monoclinic ScSbSeTe<sub>2</sub> [No. 12] was studied in rVV10, where its electron band mass equals 0.63 m_0.
Within DFT (PBEsol), Cs2Ac2SeS3 [Pm] (remark: doubtful) is found to have an electron band mass of 0.54 m_0.
Within optB86b-vdW, NiSc2S4 [C2/m] (remark: not the ground state; doubtful) is found to have an electron band mass of 4.50 m_0.
Within DFT (PBEsol), trigonal IrLiRb<sub>2</sub>Br<sub>6</sub> [No. 164] is found to have an electron band mass of 0.92 m_0.
Within WC, trigonal BaLi<sub>2</sub>Te<sub>2</sub> [No. 164] (remark: doubtful) is found to have an electron band mass of 0.50 m_0.
Zn2SnSiN4 [I-4] was studied in DFT (LDA), where its electron band mass equals 0.23 m_0.
Within MS1, orthorhombic MoMgO<sub>4</sub> [No. 63] (remark: doubtful) is found to have an electron band mass of 3.17 m_0.
Within r2SCAN+rVV10, trigonal InGeCrF<sub>6</sub> [No. 143] (remark: doubtful) is found to have an electron band mass of 1.50 m_0.
K2LiAs [R3m] was studied in DFT (r2SCAN), where its electron band mass equals 0.18 m_0.
monoclinic Cu<sub>3</sub>Ga<sub>2</sub>LaO<sub>6</sub> [No. 12] was studied in DFT (PBEsol) (remark: doubtful: it relaxed to a cell whose proportions differ from the given one's by over 8%), where its electron band mass equals 0.54 m_0.
Within DFT (r2SCAN), Be2SeS [Imma] is found to have an electron band mass of 0.49 m_0.
LiMgGaO3 [Imm2] was studied in DFT (r2SCAN), where its electron band mass equals 0.36 m_0.
Within DFT (r2SCAN), tetragonal K<sub>2</sub>SeI<sub>4</sub> [No. 139] is found to have an electron band mass of 0.49 m_0.
MgHg2S3 [P3m1] was studied in AM05 (remark: doubtful: the gap is so narrow that the bands may be inverted), where its electron band mass equals 0.05 m_0.
Within DFT (r2SCAN), monoclinic HfRb<sub>2</sub>F<sub>4</sub>Cl<sub>2</sub> [No. 12] (remark: doubtful: two programs disagree under PBEsol) is found to have an electron band mass of 3.92 m_0.
Within DFT (PBEsol), tetragonal InBN<sub>2</sub> [No. 115] is found to have an electron band mass of 0.16 m_0.